Computed values

| compound | symmetry | system | method | result |
|---|---|---|---|---|
| HfTa₂W₈ | C2/m, no. 12 | - | HSE06 | density of states within about 0.4 eV of the Fermi level 0.427 states/eV per atom |
| Co₉B₂Ge₄ | I4̄2m, no. 121 | +4.5% uniaxial strain along [001] | PBEsol | density of states within about 0.4 eV of the Fermi level 0.862 states/eV per atom; spin polarisation near the Fermi level -23.24 %; largest spin moment on one atom 0.609 μB; energy relative to the unstrained cell 13.27 meV/atom; uniaxial stress, positive in tension 9.332 GPa |
| Y₅HfZn₆ | Immm, no. 71 | - | HSE06 | density of states within about 0.4 eV of the Fermi level 0.609 states/eV per atom |
| Mo4Rh8Co3Ni | Cm | +2% biaxial strain in the (010) plane, other dimensions held | PBEsol | density of states within about 0.4 eV of the Fermi level 0.866 states/eV per atom; spin polarisation near the Fermi level -4.64 %; largest spin moment on one atom 0.862 μB; energy relative to the unstrained cell 20.26 meV/atom; mean in-plane stress, positive in tension 11.80 GPa |
| RuCoNiAl₃ | P3̄m1, no. 164 | P-3m1 order with 100% unlike pairs | PBEsol | density of states within about 0.4 eV of the Fermi level 0.431 states/eV per atom; energy relative to the P3m1 order -1.367 meV/atom |
| CoNiAu₂Sn₈ | Cmmm, no. 65 | - | r²SCAN | density of states within about 0.4 eV of the Fermi level 0.441 states/eV per atom; energy relative to the I4/mmm order -1.166 meV/atom |
| Fe₃In₄ | C2/m, no. 12 | - | SCAN+rVV10 | density of states within about 0.4 eV of the Fermi level 0.572 states/eV per atom; largest spin moment on one atom 2.556 μB |
| AgMnTiS₄ | Imma, no. 74 | +3% biaxial strain in the (001) plane | PBEsol | density of states within about 0.4 eV of the Fermi level 0.482 states/eV per atom; largest spin moment on one atom 3.095 μB; energy relative to the unstrained cell 7.553 meV/atom; mean in-plane stress, positive in tension 2.188 GPa |
| Ti₄GeSe₁₀ | P3̄m1, no. 164 | - | MGGAC | density of states within about 0.4 eV of the Fermi level 0.192 states/eV per atom |
| Mn₂RuGa | P4/mmm, no. 123 | - | SCAN | density of states within about 0.4 eV of the Fermi level 0.505 states/eV per atom; largest spin moment on one atom 3.618 μB |
| Pd5AuSn3 | P63/mcm | at 7.5 GPa | HSE12 | density of states within about 0.4 eV of the Fermi level 0.218 states/eV per atom |
| Zr₃Bi₂Ga | Cmcm, no. 63 | - | HSEsol | density of states within about 0.4 eV of the Fermi level 0.570 states/eV per atom |
| Ag₄Al₃GaTe₈ | Cm, no. 8 | -4.5% uniaxial strain along [001] | AM05 | density of states within about 0.4 eV of the Fermi level 0.100 states/eV per atom |
| Bi₂Ir₂O₇ | Fd3̄m, no. 227 | -1.5% biaxial strain in the (111) plane | WC | density of states within about 0.4 eV of the Fermi level 0.330 states/eV per atom; energy relative to the unstrained cell 6.344 meV/atom; mean in-plane stress, positive in tension -5.296 GPa |
| HfBi2 | Pnma | - | BEEF-vdW | density of states within about 0.4 eV of the Fermi level 0.343 states/eV per atom |
| Sn₇Pb₂Si₅ | R3m, no. 160 | - | PBEsol | density of states within about 0.4 eV of the Fermi level 0.200 states/eV per atom |
| CaPbCu₄O₆ | Pmm2, no. 25 | - | MVS | density of states within about 0.4 eV of the Fermi level 0.332 states/eV per atom |
| FeGaO₄ | I4₁md, no. 109 | -0.8% biaxial strain in the (001) plane | PBEsol | density of states within about 0.4 eV of the Fermi level 0.339 states/eV per atom; largest spin moment on one atom 1.990 μB; energy relative to the unstrained cell 1.353 meV/atom; mean in-plane stress, positive in tension -2.918 GPa |
| Pt₂NiAgCo₈ | P2/m, no. 10 | -2% uniaxial strain along [010] | PBEsol | density of states within about 0.4 eV of the Fermi level 1.077 states/eV per atom; spin polarisation near the Fermi level -63.69 %; largest spin moment on one atom 1.764 μB; energy relative to the unstrained cell 1.891 meV/atom; uniaxial stress, positive in tension -2.577 GPa |
| LuSe₂ | Pmmn, no. 59 | - | rev-vdW-DF2 | density of states within about 0.4 eV of the Fermi level 0.153 states/eV per atom |
| TiWCo₅IrAl₄ | Pmmm, no. 47 | - | r²SCAN | density of states within about 0.4 eV of the Fermi level 0.326 states/eV per atom; spin polarisation near the Fermi level 52.16 %; largest spin moment on one atom 1.177 μB |
| Fe₅Co₆In | Immm, no. 71 | - | HSE06 | density of states within about 0.4 eV of the Fermi level 0.150 states/eV per atom; spin polarisation near the Fermi level 51.52 %; largest spin moment on one atom 3.260 μB |
| Al₂NbW₅ | Cmmm, no. 65 | - | r²SCAN | density of states within about 0.4 eV of the Fermi level 0.653 states/eV per atom; shear modulus (Hill average) 89.31 GPa; Young's modulus (Hill average) 238.0 GPa; Poisson's ratio (Hill average) 0.333; longitudinal speed of sound in a polycrystal 5.051 km/s; transverse speed of sound in a polycrystal 2.530 km/s |
| TiMoIrO₉ | P4mm, no. 99 | - | r²SCAN | density of states within about 0.4 eV of the Fermi level 0.280 states/eV per atom; largest spin moment on one atom 0.567 μB |
| Mn5Pt4Au | P4/mmm | no spin | HSE06 | density of states within about 0.4 eV of the Fermi level 0.654 states/eV per atom |
| V₄CdO₁₀ | Amm2, no. 38 | -0.75% uniaxial strain along [001] | PBEsol | density of states within about 0.4 eV of the Fermi level 0.245 states/eV per atom; spin polarisation near the Fermi level 83.01 %; largest spin moment on one atom 0.546 μB; energy relative to the unstrained cell 0.137 meV/atom; uniaxial stress, positive in tension -0.366 GPa |
| Ge₂Si₉C₅ | R3m, no. 160 | - | EV93 | density of states within about 0.4 eV of the Fermi level 0.161 states/eV per atom |
| Co₂PtPd₈ | C2/m, no. 12 | on the lattice of Co2PtNi8 | optPBE-vdW | density of states within about 0.4 eV of the Fermi level 1.044 states/eV per atom; spin polarisation near the Fermi level -22.11 %; largest spin moment on one atom 1.753 μB |
| Mn₂B | Fddd, no. 70 | +3% biaxial strain in the (100) plane | TPSS | density of states within about 0.4 eV of the Fermi level 1.097 states/eV per atom |
| Hf₂Zr₂RuRh₃ | P1, no. 1 | - | r²SCAN+SOC | density of states within about 0.4 eV of the Fermi level 0.441 states/eV per atom |
| HfTiTa₂Si₈ | P2, no. 3 | +2.25% shear strain between [001] and [010] | LAK | density of states within about 0.4 eV of the Fermi level 0.245 states/eV per atom |
| Hf₅TiC₂N₄ | C2/m, no. 12 | +1.5% biaxial strain in the (001) plane | PBEsol | density of states within about 0.4 eV of the Fermi level 0.284 states/eV per atom; energy relative to the unstrained cell 9.661 meV/atom; mean in-plane stress, positive in tension 8.911 GPa |